{"compound": "19H-SiC", "observed": "SiC (6H): band gap = 3.02 eV (below 5 K)", "method": "HSE06@PBE", "computed band gap [eV]": 2.92}
{"compound": "Tl2Se", "system": "sheet", "method": "r2SCAN meta-GGA", "VBM depth below vacuum [eV]": 4.41}
{"compound": "ordered Mg0.5Hg0.5S", "space_group": "R3m", "system": "under biaxial strain of +3% in the (0001) plane", "method": "HSE06@PBE", "computed smallest direct gap [eV]": 1.544}
{"compound": "PbZrO3", "space_group": "P4mm", "system": "under biaxial strain of -0.75% in the (001) plane", "method": "DFT (PBEsol)", "computed band gap [eV]": 2.13}
{"compound": "ZrPd5", "space_group": "F-43m", "method": "EAM (force field)", "volume per atom [Å^3/atom]": 16.5}
{"compound": "Cd5HgSe6", "space_group": "Cm", "system": "ε_[100] = -1.2%, uniaxial", "method": "Stillinger-Weber (force field)", "volume per atom [Å^3/atom]": 27.6}
{"compound": "Pb2SnTiO6", "space_group": "P4/mmm", "method": "SevenNet-l3i5 (machine-learned potential)", "frequency of the lowest Γ-point optical mode (negative values denote imaginary frequencies) [1/cm]": -230.7}
{"compound": "In2PAs", "space_group": "Pm", "method": "SevenNet-l3i5 (machine-learned potential)", "isotropic shear modulus μ (Hill approximation) [GPa]": 26.83, "Hill Young's modulus E_H [GPa]": 68.68, "VRH Poisson's ratio": 0.280, "Vickers hardness (empirical model) [GPa]": 4.051, "polycrystalline P-wave velocity [km/s]": 4.203, "speed of sound (shear waves, polycrystal) [km/s]": 2.323}
{"compound": "Ge11Si", "space_group": "Cm", "method": "GFN1-xTB (tight binding)", "isotropic shear modulus μ (Hill approximation) [GPa]": 33.06, "Hill Young's modulus E_H [GPa]": 85.35}
{"compound": "Ba2Ag2CSe", "space_group": "P-6m2", "system": "under 1 GPa pressure", "method": "DFT (PBEsol)", "volume per atom [Å^3/atom]": 23.9}
{"compound": "ordered ZnS0.6Se0.4", "space_group": "R3m", "method": "DFT-LDA", "unit cell dimension a [Å]": 3.826, "unit cell dimension c [Å]": 47.01, "density ρ [g/cc]": 4.857, "⟨d_NN⟩ [Å]": 2.328, "minimum first-shell distance around Se [Å]": 2.379, "maximum first-shell bond length around selenium [Å]": 2.415}
{"compound": "I2O5", "space_group": "P21/c", "system": "+3% biaxial strain in the (010) plane", "method": "DFT (PBEsol)", "electron band mass [m0]": 0.82}